crystal  symmetry  method  remark  result
Cs3InTa2F14  P21/m, no. 11  r2SCAN meta-GGA  -  self-trapped hole (STH) binding energy 2.05 eV; self-trapped hole (STH) level above E_v 3.93 eV
bromapatite (Ca5(PO4)3Br)  -  r2SCAN meta-GGA  -  self-trapped hole (STH) binding energy 0.56 eV; self-trapped hole (STH) level above E_v 1.81 eV
Cd3SiO5  P4/nmm  r2SCAN meta-GGA  -  self-trapped hole (STH) binding energy 0.40 eV; self-trapped hole (STH) level above E_v 1.26 eV
SrAl4O6  P-31c, no. 163  r2SCAN meta-GGA  -  self-trapped hole (STH) binding energy 0.95 eV; self-trapped hole (STH) level above E_v 2.32 eV
Zn5O4F2  Pmn21, no. 31  r2SCAN meta-GGA  no self-trapped carrier was found  self-trapped hole (STH) binding energy 0.00 eV
OsC3O3F2  P31, no. 144  r2SCAN+rVV10  -  self-trapped hole (STH) binding energy 0.46 eV; self-trapped hole (STH) level above E_v 1.23 eV
LaAs3O9  C2221, no. 20  r2SCAN meta-GGA  -  self-trapped hole (STH) binding energy 1.08 eV; self-trapped hole (STH) level above E_v 2.80 eV
Rb9Mg3H14F  I4/mcm, no. 140  r2SCAN meta-GGA  -  self-trapped hole (STH) binding energy 0.66 eV; self-trapped hole (STH) level above E_v 3.25 eV
Ca10(AsO4)6(O2)  P1, no. 1  r2SCAN+rVV10  -  self-trapped hole (STH) binding energy 1.58 eV; self-trapped hole (STH) level above E_v 3.00 eV
ordered Rb0.5Li0.5O  C2/m, no. 12  r2SCAN meta-GGA  -  self-trapped hole (STH) binding energy 1.09 eV; self-trapped hole (STH) level above E_v 2.43 eV
Cs3TaO4  Pnma, no. 62  r2SCAN meta-GGA  -  self-trapped hole (STH) binding energy 0.55 eV; self-trapped hole (STH) level above E_v 1.33 eV
Ca2Si3O8  P21/c  r2SCAN meta-GGA  -  self-trapped hole (STH) binding energy 1.29 eV; self-trapped hole (STH) level above E_v 3.07 eV; O-centered hole polaron level depth 3.07 eV
Cs2CaGeCl6  Fm-3m  r2SCAN meta-GGA  -  self-trapped hole (STH) binding energy 0.96 eV; self-trapped hole (STH) level above E_v 2.20 eV
delta-bismuth triborate  -  r2SCAN meta-GGA  -  self-trapped hole (STH) binding energy 0.57 eV; self-trapped hole (STH) level above E_v 2.11 eV
Ga(OH)2F  P21/c, no. 14  r2SCAN meta-GGA  -  self-trapped hole (STH) binding energy 1.34 eV; self-trapped hole (STH) level above E_v 3.90 eV
MgAl2O4 spinel  Fd-3m  r2SCAN+rVV10  -  self-trapped hole (STH) binding energy 0.66 eV; self-trapped hole (STH) level above E_v 2.06 eV
orthorhombic yttrium fluoride  Pnma, no. 62  r2SCAN meta-GGA  -  self-trapped hole (STH) binding energy 1.56 eV; self-trapped hole (STH) level above E_v 4.19 eV
Rb2HgH4  Pnma, no. 62  r2SCAN meta-GGA  -  self-trapped hole (STH) binding energy 0.99 eV; self-trapped hole (STH) level above E_v 2.33 eV
CaMgZn2(NH2)3F5  P1, no. 1  r2SCAN meta-GGA  -  self-trapped hole (STH) binding energy 1.85 eV; self-trapped hole (STH) level above E_v 3.68 eV
K(H2S)(SeH)  Cm, no. 8  r2SCAN+rVV10  -  self-trapped hole (STH) binding energy 0.71 eV; self-trapped hole (STH) level above E_v 2.21 eV
Zn2SiO4  I-42d  r2SCAN meta-GGA  -  self-trapped hole (STH) binding energy 0.47 eV; self-trapped hole (STH) level above E_v 1.42 eV
dolomite-type MgSn(BO3)2  -  r2SCAN meta-GGA  -  self-trapped hole (STH) binding energy 0.69 eV; self-trapped hole (STH) level above E_v 1.94 eV; O-centered hole polaron level depth 1.94 eV
Ca4Ga6O12(O2)  R3m  r2SCAN meta-GGA  -  self-trapped hole (STH) binding energy 1.60 eV; self-trapped hole (STH) level above E_v 3.12 eV; O-centered hole polaron level depth 3.12 eV
scandium carbodiimide  R-3c, no. 167  r2SCAN meta-GGA  -  self-trapped hole (STH) binding energy 0.42 eV; self-trapped hole (STH) level above E_v 1.06 eV